Simulation summary

[LDA] AuCuSn2 (P312, no. 149), (11-20) face, 11.0 Å film (remark: doubtful: it includes the strain energy of another functional's geometry): surface energy σ = 0.88 J/m2
[PBEsol] Co3Ge2 (P-6m2, no. 187), (11-20) face, 3.9 Å film: surface energy σ = 1.61 J/m2
[MACE-MPA-0 (machine-learned potential)] PtInSn (Pmmn, no. 59), (0 1 0) face, 6.8 Å film: surface energy σ = 0.68 J/m2
[PBEsol] Be2BiI (P3m1, no. 156), (11-20) face, 8.2 Å film (remark: doubtful: the cells may differ in a second way, such as a distortion that only some of them made, so their differences needn't come from the stated change): surface energy σ = 0.07 J/m2
[PBE] rutile VO2, (1 0 0) face, 4.5 Å film (remark: doubtful: it includes the strain energy of another functional's geometry): surface energy σ = 0.82 J/m2
[LDA] Pd4Se (P-421c), (001) surface, 5.6 Å film (remark: doubtful: it includes the strain energy of another functional's geometry): surface energy σ = 1.47 J/m2
[PBEsol] HfZrNbN3 (Imm2), (010) surface, 8.9 Å film: surface energy σ = 1.67 J/m2
[LDA] SrPdZnSi2 (I-4m2), (100) surface, 8.5 Å film (remark: doubtful: it includes the strain energy of another functional's geometry): surface energy σ = 1.26 J/m2